First-principles data

At the DD-PBE0 level, a-InGaZnO (In:Ga:Zn = 2:1:1) with one O atom replaced by N (at an O site originally bonded to Ga at 1.79 Å, Zn at 1.93 Å, In at 2.08 Å) (remark: a learned potential made the glass; not checked against measurements, and a related check on crystals missed; one site in one model) shows a transition level ε(+/−) measured down from the CBM of 0.68 eV and a transition level ε(+/−) measured from the VBM of 2.52 eV.
According to HISS, F on O's site in amorphous In-Ga oxide (In:Ga = 2:1) (at an O site originally bonded to Ga at 1.83 Å, In at 2.03 Å, In at 2.11 Å) (remark: a learned potential made the glass; not checked against measurements; one site in one model; the ion has left its site, so it's more like an interstitial near a neutral vacancy) has a transition level ε(+/−) measured down from the CBM of -0.64 eV.
According to HSE06 (relaxed in HSE06), interstitial O in amorphous In-Ga oxide (In:Ga = 1:5) (at a site where it rests at charge 0 as a peroxide ion, with O bonded to Ga at 1.88 Å, Ga at 1.96 Å, and O bonded to Ga at 1.87 Å) (remark: a learned potential made the glass; not checked against measurements, and a related check on crystals missed; one site in one model) has a transition level ε(0/−) measured down from the CBM of 0.81 eV, a transition level ε(−/2−) measured down from the CBM of 1.60 eV, a transition level ε(0/2−) measured from the VBM of 1.64 eV, an acceptor ionization energy (0/−) of 2.03 eV and a transition level ε(−/2−) measured from the VBM of 1.24 eV.
At the HSE level, amorphous indium gallium zinc oxide (In:Ga:Zn = 2:3:1 in atomic ratio) with interstitial hydrogen (174-atom sample no. 5) (remark: a learned potential made the glass; not checked against measurements; the RPA puts such levels lower in energy) shows a (+1/-1) transition level below the conduction band minimum (most stable site for each charge state, hydride only for charge -1) of -0.87 eV and an energy of the conduction band minimum relative to the (+1/-1) transition level, between each charge state's most favourable site of -0.72 eV.
According to HSE, a-InGaZnO (In:Ga:Zn = 3:2:1) with one O atom replaced by F (at an O site originally bonded to Ga at 1.86 Å, Ga at 1.95 Å, In at 2.15 Å) (remark: a learned potential made the glass; not checked against measurements; one site in one model; includes a lasting rearrangement of the glass) has a transition level ε(+/−) measured down from the CBM of -0.94 eV.
According to DD-PBE0, interstitial O₂ in a-InGaZnO with In:Ga:Zn = 2:1:2 (at a site beside a void where it rests at charge 0 as a triplet O2 molecule, with O bonded to no metal, and O bonded to Zn at 2.32 Å) (remark: a learned potential made the glass; not checked against measurements, and a related check on crystals missed; one site in one model; includes a lasting rearrangement of the glass) has a transition level ε(0/−) measured down from the CBM of 1.04 eV and a transition level ε(−/2−) measured down from the CBM of 0.94 eV.
At the HISS level, interstitial O in loosely packed, low-density amorphous InGaZnO₄ (5.24 g/cm³) (at a site where it rests at charge 0 as a peroxide ion, with O bonded to Ga at 1.93 Å, In at 2.14 Å, and O bonded to In at 2.24 Å, Zn at 2.31 Å, In at 2.31 Å) (remark: a learned potential made the glass; not checked against measurements, and a related check on crystals missed; one site in one model) shows a transition level ε(0/2−) measured down from the CBM of 1.08 eV and a transition level ε(0/2−) measured from the VBM of 2.20 eV.
At the DD-PBE0 level, interstitial O in amorphous In-Ga-Zn oxide (In:Ga:Zn = 3:1:2) (at a site where it rests at charge 0 as a peroxide ion, with O bonded to In at 2.12 Å, In at 2.20 Å, and O bonded to Zn at 2.03 Å, In at 2.19 Å, In at 2.27 Å) (remark: a learned potential made the glass; not checked against measurements, and a related check on crystals missed; a single hole may be bound too weakly; one site in one model) shows a transition level ε(0/−) measured down from the CBM of 0.99 eV, a transition level ε(−/2−) measured down from the CBM of 1.17 eV, an acceptor ionization energy (0/−) of 2.02 eV and a transition level ε(−/2−) measured from the VBM of 1.85 eV.
At the r²SCAN level, oxygen vacancy (V_O) in amorphous indium gallium oxide with In:Ga = 1:2 (mean over sites) (remark: a learned potential made the glass; not checked against measurements; the RPA puts such levels lower in energy; some of its traps are shallow in r2SCAN, and may ionise in a larger cell) shows a transition level ε(2+/0) measured down from the CBM of -0.16 eV, a thermodynamic transition level ε(+2/0) measured downwards from the CBM, after any downhill hop in each charge state of -0.31 eV and a depth of the +2/0 charge-transition level below the conduction-band minimum, same site for both charge states of 0.00 eV.
According to r²SCAN, one N atom replacing one O atom in amorphous Ga-Zn oxide (Ga:Zn atomic ratio 2:1) (at an O site originally bonded to Ga at 1.84 Å, Ga at 1.88 Å, Zn at 1.96 Å) (remark: a learned potential made the glass; not checked against measurements, and a related check on crystals missed; a single hole may be bound too weakly; one site in one model) has a donor ionization energy (+/0) of 1.43 eV, a transition level ε(0/−) measured down from the CBM of 1.38 eV, a transition level ε(+/0) measured from the VBM of 0.22 eV and an acceptor ionization energy (0/−) of 0.28 eV.
At the HSE level, interstitial O in amorphous In-Ga-Zn oxide (In:Ga:Zn = 4:2:3) (at a site where it rests at charge 0 as a peroxide ion, with O bonded to Zn at 1.91 Å, Zn at 2.05 Å, and O bonded to In at 2.13 Å, In at 2.28 Å, In at 2.52 Å) (remark: a learned potential made the glass; not checked against measurements, and a related check on crystals missed; the RPA puts such levels lower in energy; one site in one model) shows a transition level ε(0/2−) measured down from the CBM of 0.29 eV.
At the r²SCAN level, (O₂)_i in a-InGaO (In:Ga = 3:1) (at a site beside a void where it rests at charge 0 as a triplet O2 molecule, with O bonded to no metal, and O bonded to no metal) (remark: a learned potential made the glass; not checked against measurements, and a related check on crystals missed; one site in one model) shows a transition level ε(0/2−) measured down from the CBM of 0.14 eV, a transition level ε(0/−) measured down from the CBM of 0.36 eV and a transition level ε(−/2−) measured down from the CBM of -0.09 eV.
At the HISS level, amorphous indium gallium zinc oxide (In:Ga:Zn = 5:1:3 in atomic ratio) with interstitial hydrogen (mean over sites) (remark: a learned potential made the glass; not checked against measurements; some of its traps are shallow in r2SCAN, and may ionise in a larger cell) shows a transition level ε(+/−) measured down from the CBM of -0.69 eV and a thermodynamic transition level ε(+1/-1) measured downwards from the CBM, after any downhill hop in each charge state of -0.72 eV.
At the HISS level, an interstitial O2 molecule in amorphous In-Ga-Zn oxide (In:Ga:Zn = 1:4:1) (at a site beside a void where it rests at charge 0 as a triplet O2 molecule, with O bonded to no metal, and O bonded to no metal) (remark: a learned potential made the glass; not checked against measurements, and a related check on crystals missed; one site in one model) shows a transition level ε(0/2−) measured down from the CBM of 0.65 eV, a transition level ε(0/−) measured down from the CBM of 0.60 eV and a transition level ε(−/2−) measured down from the CBM of 0.71 eV.
At the HSE06 (relaxed in HSE06) level, interstitial H in amorphous In-Ga-Zn oxide (In:Ga:Zn = 1:1:2) (mean over sites) (remark: a learned potential made the glass; not checked against measurements; the RPA puts such levels lower in energy; some of its traps are shallow in r2SCAN, and may ionise in a larger cell) shows a transition level ε(+/−) measured down from the CBM of -0.60 eV and a thermodynamic transition level ε(+1/-1) measured downwards from the CBM, after any downhill hop in each charge state of -0.63 eV.
At the rev-vdW-DF2 level, platinum on the nitrogen site in freestanding monolayer h-BN (remark: the conduction band edge is a weakly bound state; such values missed their lab check) shows a donor ionization energy (+/0) of 3.04 eV and a transition level ε(0/−) measured down from the CBM of 0.34 eV.
According to DD-PBE0, F on O's site in amorphous In-Ga-Zn oxide (In:Ga:Zn = 1:3:6) (at an O site originally bonded to Ga at 1.87 Å, Ga at 1.92 Å, Zn at 2.02 Å, In at 2.42 Å) (remark: a learned potential made the glass; not checked against measurements; one site in one model; may include the glass's own relaxation; the ion has left its site, so it's more like an interstitial near a neutral vacancy) has a transition level ε(+/−) measured down from the CBM of 0.01 eV.
At the r²SCAN level, O interstitial in amorphous In-Zn-O (In:Zn = 1:3) (at a site where it rests at charge 0 as a peroxide ion, with O bonded to Zn at 2.06 Å, Zn at 2.06 Å, In at 2.40 Å, and O bonded to Zn at 1.96 Å, Zn at 2.16 Å, Zn at 2.24 Å) (remark: a learned potential made the glass; not checked against measurements, and a related check on crystals missed; the RPA puts such levels lower in energy; one site in one model; includes a lasting rearrangement of the glass) shows a transition level ε(0/2−) measured down from the CBM of 0.53 eV.
According to r²SCAN, H interstitial in amorphous In-Ga-O (In:Ga = 1:1) (mean over samples) (remark: a learned potential made the glass; not checked against measurements; the RPA puts such levels lower in energy) has a (+1/-1) transition level below the conduction band minimum (most stable site for each charge state, hydride only for charge -1) of -1.15 eV.
At the HISS level, O interstitial in amorphous Ga-Zn-O (Ga:Zn = 1:5) (at a site where it rests at charge 0 as a peroxide ion, with O bonded to Zn at 1.93 Å, Zn at 2.08 Å, and O bonded to Zn at 1.94 Å, Zn at 1.98 Å) (remark: a learned potential made the glass; not checked against measurements, and a related check on crystals missed; a single hole may be bound too weakly; one site in one model; a lower form of another sort isn't counted) shows a transition level ε(0/−) measured down from the CBM of 0.82 eV and an acceptor ionization energy (0/−) of 2.57 eV.
According to HSE06 (relaxed in HSE06), oxygen vacancy point defect in non-crystalline In₂O₃ (180-atom sample no. 5) (remark: a learned potential made the glass; not checked against measurements; the RPA puts such levels lower in energy) has an energy of the conduction band minimum relative to the (+2/0) transition level, between each charge state's most favourable site of -0.70 eV.
At the HISS level, one N atom replacing one O atom in amorphous Ga-Zn oxide (Ga:Zn atomic ratio 5:1) (at an O site originally bonded to Ga at 1.81 Å, Ga at 1.87 Å, Ga at 1.96 Å) (remark: a learned potential made the glass; not checked against measurements, and a related check on crystals missed; a single hole may be bound too weakly; one site in one model) shows a donor ionization energy (+/0) of 2.33 eV, a transition level ε(0/−) measured down from the CBM of 1.92 eV, a transition level ε(+/0) measured from the VBM of 2.06 eV and an acceptor ionization energy (0/−) of 2.46 eV.
According to r²SCAN, a-InGaZnO (In:Ga:Zn = 3:1:1) with one O atom replaced by N (at an O site originally bonded to Zn at 1.96 Å, Zn at 2.06 Å, In at 2.08 Å, Zn at 2.14 Å) (remark: a learned potential made the glass; not checked against measurements, and a related check on crystals missed; a single hole may be bound too weakly; one site in one model) has a donor ionization energy (+/0) of 0.44 eV and a transition level ε(+/0) measured from the VBM of 0.87 eV.
According to r²SCAN, N on O's site in amorphous In-Zn oxide (In:Zn = 1:1) (at an O site originally bonded to Zn at 1.86 Å, Zn at 1.88 Å, In at 2.07 Å) (remark: a learned potential made the glass; not checked against measurements, and a related check on crystals missed; a single hole may be bound too weakly; one site in one model) has a donor ionization energy (+/0) of 0.79 eV, a transition level ε(0/−) measured down from the CBM of -0.13 eV, a transition level ε(+/0) measured from the VBM of 0.00 eV and an acceptor ionization energy (0/−) of 0.92 eV.